First-principles data

crystal  space group  theory  directionally averaged hole effective mass (harmonic mean) [m_e]
rock-salt BaO  Fm-3m  revTPSS  1.045
InAlO3  R-3  DFT (r2SCAN)  2.196
AgPO3  R3m  DFT (PBEsol)  3.323
ScInN2  P-4m2  LAK  1.171